Sr2ScRuO6 (Fm-3m) was studied in hybrid DFT (HSE06) (remark: not the ground state), where its crystal density equals 5.486 g/cm³, its nearest-neighbor distance averaged over all atoms equals 2.116 Å, its a equals 7.964 Å and its average nearest-neighbor distance at the 12-coordinate Sr site equals 2.817 Å.
Within DFT (r2SCAN), TeSeO$_6$ (R-3, No. 148) (SL with (m, n) = (1, 1)) is found to have a crystal density of 6.020 g/cm³, a nearest-neighbor distance averaged over all atoms of 1.814 Å, an a of 4.784 Å, a cell length c of 12.63 Å, a mean separation ⟨d⟩ between tellurium and its 6 closest neighbors of 1.928 Å and a mean separation ⟨d⟩ between selenium and its 6 closest neighbors of 1.798 Å.
Within hybrid DFT (HSE06), MgZn$_3$S$_4$ (P3m1, No. 156) is found to have a crystal density of 3.505 g/cm³, a nearest-neighbor distance averaged over all atoms of 2.361 Å, an a of 3.877 Å, a cell length c of 12.69 Å and an average nearest-neighbor distance at the 4-coordinate Zn site of 2.363 Å.
Within DFT (r2SCAN), Mg$_2$Zn$_4$Se$_5$Te (P3m1, No. 156) is found to have a crystal density of 4.620 g/cm³, a nearest-neighbor distance averaged over all atoms of 2.488 Å, an a of 4.124 Å, a cell length c of 20.32 Å and an average nearest-neighbor distance at the 4-coordinate Zn site of 2.508 Å.
Cs2Mg2Au2SeS3 (Cm) was studied in DFT (r2SCAN), where its crystal density equals 5.213 g/cm³, its nearest-neighbor distance averaged over all atoms equals 2.614 Å, its a equals 14.32 Å, its lattice parameter b equals 6.456 Å, its cell length c equals 6.090 Å and its conventional-cell β equals 90.14 degrees.
KTlS$_2$ (I4/mcm, No. 140) was studied in DFT (r2SCAN), where its crystal density equals 4.834 g/cm³, its nearest-neighbor distance averaged over all atoms equals 2.773 Å, its a equals 7.816 Å, its cell length c equals 6.919 Å and its mean separation ⟨d⟩ between sulfur and its 2 closest neighbors equals 2.573 Å.
Within DFT (r2SCAN), ScMn5 (F-43m) (remark: not the ground state; doubtful) is found to have a crystal density of 5.260 g/cm³, a nearest-neighbor distance averaged over all atoms of 2.742 Å, an a of 7.390 Å and an average distance from the Mn site to its first coordination shell of 2.808 Å.
Within rVV10, BiS$_2$ (bismuth disulfide) (P-1, No. 2) is found to have a crystal density of 5.484 g/cm³, a nearest-neighbor distance averaged over all atoms of 2.492 Å, an a of 4.125 Å, a lattice parameter b of 5.647 Å, a cell length c of 7.863 Å and an average distance from the S site to its first coordination shell of 2.870 Å.
Hg$_4$Be$_3$Se$_2$Te$_5$ (R3m, No. 160) was studied in DFT (r2SCAN), where its crystal density equals 6.855 g/cm³, its nearest-neighbor distance averaged over all atoms equals 2.524 Å, its a equals 4.266 Å, its cell length c equals 74.94 Å and its average nearest-neighbor distance at the 4-coordinate Be site equals 2.505 Å.
Within DFT (r2SCAN), Cs$_3$KAu$_2$Bi$_2$ (Pm, No. 6) is found to have a crystal density of 6.106 g/cm³, a nearest-neighbor distance averaged over all atoms of 3.196 Å, an a of 6.645 Å, a lattice parameter b of 7.354 Å, a cell length c of 7.484 Å and a conventional-cell β of 111.7 degrees.
Sr$_6$S$_5$Te (C2/m, No. 12) was studied in hybrid DFT (HSE06), where its crystal density equals 3.868 g/cm³, its nearest-neighbor distance averaged over all atoms equals 2.993 Å, its a equals 7.541 Å, its lattice parameter b equals 13.05 Å, its cell length c equals 7.529 Å and its conventional-cell β equals 109.5 degrees.
Within DFT (r2SCAN), Sn$_2$SiGe$_2$ (R3m, No. 160) is found to have a crystal density of 5.068 g/cm³, a nearest-neighbor distance averaged over all atoms of 2.521 Å, an a of 4.237 Å, a cell length c of 51.94 Å, a mean separation ⟨d⟩ between silicon and its 4 closest neighbors of 2.528 Å and a mean separation ⟨d⟩ between germanium and its 4 closest neighbors of 2.581 Å.
Within DFT (PBEsol), La$_2$CP$_3$ (Imm2, No. 44) is found to have a crystal density of 5.514 g/cm³, a nearest-neighbor distance averaged over all atoms of 2.233 Å, an a of 4.075 Å, a lattice parameter b of 8.140 Å, a cell length c of 6.949 Å and an average nearest-neighbor distance at the 3-coordinate P site of 2.486 Å.
SrPbF$_6$ (strontium hexafluoroplumbate) (R-3, No. 148) was studied in DFT (r2SCAN), where its crystal density equals 6.266 g/cm³, its nearest-neighbor distance averaged over all atoms equals 2.154 Å, its a equals 7.171 Å, its cell length c equals 7.298 Å and its average nearest-neighbor distance at the 12-coordinate Sr site equals 2.729 Å.
Within DFT (PBEsol), Cd$_2$Sb$_2$O$_7$ (cadmium pyroantimonate) (C2/m, No. 12) is found to have a crystal density of 5.609 g/cm³, a nearest-neighbor distance averaged over all atoms of 1.962 Å, an a of 6.618 Å, a lattice parameter b of 9.725 Å, a cell length c of 5.391 Å and a conventional-cell β of 97.98 degrees.
Pd$_3$Si$_2$ (R-3m, No. 166) was studied in DFT (r2SCAN), where its crystal density equals 8.707 g/cm³, its nearest-neighbor distance averaged over all atoms equals 2.468 Å, its a equals 2.894 Å, its cell length c equals 29.61 Å and its average nearest-neighbor distance at the 12-coordinate Pd site equals 2.769 Å.